First-principles data

| Crystal | Space group | Method | Remark | Net magnetic moment [μB per atom] |
|---|---|---|---|---|
| VMg<sub>6</sub>O<sub>8</sub> | Fm-3m | HSE06 | - | 0.00 |
| Zn<sub>7</sub>CaO<sub>8</sub> | Cm | HSE06 | - | 0.00 |
| V<sub>2</sub>ThCaO<sub>8</sub> | I-4m2 | r2SCAN+U | - | 0.00 |
| V<sub>6</sub>TaBiSr<sub>4</sub>O<sub>22</sub> | P1 | r2SCAN | the magnetic order is undecided | 0.06 |
| nevskite (bismuth monoselenide) | - | r2SCAN+rVV10 | - | 0.00 |
| Ba12PtAu6 | Im-3 | r2SCAN | - | 0.00 |
| NiCoSi<sub>4</sub> | P4/mmm | LDA | - | 0.00 |
| TbB | Cmcm | r2SCAN+rVV10 | 4f moments left out | 0.00 |
| V15SbSi8O56 | R3 | r2SCAN | - | 0.00 |
| BaSeF<sub>6</sub> | R-3m | r2SCAN+rVV10 | - | 0.00 |
| RuTi<sub>7</sub>Ni<sub>16</sub>O<sub>32</sub> | P-43m | HSE06 | the magnetic order is undecided | 0.14 |
| SrNi2As2 | I4/mmm | r2SCAN | - | 0.00 |
| CeZrSb | I4/mmm | r2SCAN | - | 0.00 |
| TiZrCa<sub>2</sub>O<sub>6</sub> | P2<sub>1</sub>/m | r2SCAN | - | 0.00 |
| Ca<sub>3</sub>MgFe<sub>2</sub>C<sub>6</sub>O<sub>18</sub> | P-1 | r2SCAN+U | - | 0.00 |
| Rh<sub>6</sub>CaSi<sub>3</sub>As | P-6m2 | r2SCAN | - | 0.00 |
| spinel cadmium indium sulfide | - | r2SCAN | - | 0.00 |
| Cu<sub>16</sub>PbB<sub>14</sub>PoSe<sub>32</sub> | I-4 | r2SCAN | - | 0.00 |
| ZnMoO4 | P2/c | r2SCAN+U+rVV10 | - | 0.00 |
| Ti<sub>4</sub>Fe<sub>3</sub>CaO<sub>12</sub> | Im-3 | r2SCAN+U | the magnetic order is undecided | 0.60 |
| Mo<sub>2</sub>LaKO<sub>8</sub> | C2/c | HSE06 | - | 0.00 |
| ScY<sub>3</sub>O | Pm-3m | r2SCAN | - | 0.00 |
| RhCo<sub>8</sub>Ge<sub>8</sub>Te<sub>7</sub> | P1 | r2SCAN | - | 0.00 |
| RhZr | Pnma | r2SCAN | - | 0.00 |
| V<sub>15</sub>MnCa<sub>16</sub>O<sub>48</sub> | P-1 | r2SCAN+U | - | 0.15 |
| La<sub>6</sub>Ge<sub>3</sub>N<sub>2</sub> | I4/mmm | r2SCAN | - | 0.00 |
| Pb3TeO6 | C2/c | r2SCAN+rVV10 | - | 0.00 |
| Y<sub>3</sub>O<sub>4</sub>Cl | Cmcm | r2SCAN | - | 0.00 |
| Y<sub>2</sub>CaO | R-3m | r2SCAN | - | 0.00 |
| AcSb | Fm-3m | HSE06 | - | 0.00 |
| Zn<sub>18</sub>Mg<sub>18</sub>TeSe<sub>17</sub>S<sub>18</sub> | P3m1 | r2SCANh | - | 0.00 |
| wurtz-stannite CdCu<sub>2</sub>SiSe<sub>4</sub> | - | HSE06 | - | 0.00 |